Calculated properties

Q: What does r2SCAN give for orthorhombic Sn9Eu5Li6 (Cmcm, no. 63)?
A: The states at the Fermi level per eV per atom of its element (Eu 5d) is 0.31, the states at the Fermi level per eV per atom of its element (Eu 4f) is 0.64, the states at the Fermi level per eV per atom of its element (Sn 5s) is 0.011 and the states at the Fermi level per eV per atom of its element (Sn 5p) is 0.19.

Q: What does r2SCAN give for cubic AuPt4Pu (F-43m, no. 216)?
A: The states at the Fermi level per eV per atom of its element (Pu 6d) is 0.14, the states at the Fermi level per eV per atom of its element (Pu 5f) is 2.94, the states at the Fermi level per eV per atom of its element (Pt 5d) is 0.30 and the states at the Fermi level per eV per atom of its element (Au 5d) is 0.078.

Q: What does r2SCAN give for Pr2Cu2Cd (C2/m)?
A: The states at the Fermi level per eV per atom of its element (Pr 5d) is 1.37, the states at the Fermi level per eV per atom of its element (Cu 3d) is 0.067 and the states at the Fermi level per eV per atom of its element (Cd 4d) is 0.014.

Task: estimate the r2SCAN result for rhombohedral Al3Pd4Zr (R-3m, no. 166).
Answer: states at the Fermi level per eV per atom of its element (Zr 4d) 1.46, states at the Fermi level per eV per atom of its element (Pd 4d) 0.28 and states at the Fermi level per eV per atom of its element (Al 3p) 0.35

Task: estimate the r2SCAN result for tetragonal Ga2AgMg2 (P4/mbm, no. 127).
Answer: states at the Fermi level per eV per atom of its element (Ag 4d) 0.046, states at the Fermi level per eV per atom of its element (Ga 4s) 0.060 and states at the Fermi level per eV per atom of its element (Ga 4p) 0.50

Task: estimate the r2SCAN result for hexagonal Nb4GeC2Sb (P-6m2, no. 187).
Answer: states at the Fermi level per eV per atom of its element (Nb 4d) 0.85, states at the Fermi level per eV per atom of its element (Ge 4s) 0.032, states at the Fermi level per eV per atom of its element (Ge 4p) 0.35, states at the Fermi level per eV per atom of its element (C 2p) 0.12, states at the Fermi level per eV per atom of its element (Sb 5s) 0.027 and states at the Fermi level per eV per atom of its element (Sb 5p) 0.28

Q: What does r2SCAN give for Mg2Pd (Fd-3m)?
A: The states at the Fermi level per eV per atom of its element (Pd 4d) is 0.13.

Task: estimate the r2SCAN result for monoclinic Zn3Au4Ag2 (C2/m, no. 12).
Answer: states at the Fermi level per eV per atom of its element (Ag 4d) 0.035, states at the Fermi level per eV per atom of its element (Au 5d) 0.054 and states at the Fermi level per eV per atom of its element (Zn 3d) 0.005